Calculated properties

Formula	Space group	Theory	Remark	Formation enthalpy [eV atom⁻¹]
BiScZn	P4/nmm, tetragonal	MACE-MPA-0 (machine-learned potential)	doubtful: it relaxed to a cell whose proportions differ from the given one's by over 8%	-0.32
Ga2InBP4	R3m, rhombohedral	LAK	doubtful: it includes the strain energy of another functional's geometry	-0.25
PbB2O3F2	P31m	RPA@r2SCAN	-	-2.58
Zr2As2Te	Immm, orthorhombic	DFT (PBEsol)	-	-0.81